DFT results

crystal	space group	system	functional	remark	result
CaSrSi	P31m	Ga replacing Si (next to 6 Ca and 3 Sr), sublattice concentration 1/9	PBEsol	doubtful: the k-mesh, or the interpolation on it, may be too coarse	cell length a 8.009 Å; unit-cell parameter c 4.802 Å; doped-site bond distance d_avg, averaged over the 9 nearest neighbours 3.232 Å; per-atom volume change ΔV/V_0 0.905 %
PbZnSe2	P63mc	-	rev-vdW-DF2	-	cell length a 4.070 Å; unit-cell parameter c 15.28 Å; D_calc 6.523 g/cm3; ⟨d_NN⟩ 2.588 Å; average interlayer distance d 7.638 Å
Zn2CdMgSe4	Pmm2	-	HSE06	-	cell length a 4.141 Å; unit-cell edge length b 4.144 Å; unit-cell parameter c 11.81 Å
BiScSe3	P2_1/m	-	HSE06	-	cell length a 6.712 Å; unit-cell edge length b 3.988 Å; unit-cell parameter c 11.06 Å; D_calc 5.686 g/cm3; ⟨d_NN⟩ 2.720 Å; β angle of the conventional unit cell 104.4 °
orthorhombic ZrCaO3	-	Rh replacing Ca, sublattice concentration 1/8	PBEsol	-	cell length a 5.708 Å; unit-cell edge length b 7.984 Å; unit-cell parameter c 5.540 Å; doped-site bond distance d_avg, averaged over the 8 nearest neighbours 2.620 Å; per-atom volume change ΔV/V_0 -0.728 %
MoDyB4	Pbam	-	PBEsol	-	cell length a 5.973 Å; unit-cell edge length b 11.57 Å; unit-cell parameter c 3.563 Å; D_calc 8.142 g/cm3; ⟨d_NN⟩ 2.009 Å; shortest interatomic distance 1.756 Å
AgMg2BaSi	I4mm	-	r2SCAN	-	cell length a 4.581 Å; unit-cell parameter c 12.02 Å; D_calc 4.237 g/cm3; ⟨d_NN⟩ 2.873 Å; shortest interatomic distance 2.669 Å
InCuTe2	I-42d	Mn replacing In, 25% Mn doping	r2SCAN	-	cell length a 6.192 Å; unit-cell parameter c 12.37 Å; doped-site bond distance d_avg, averaged over the 4 nearest neighbours 2.714 Å; per-atom volume change ΔV/V_0 -2.206 %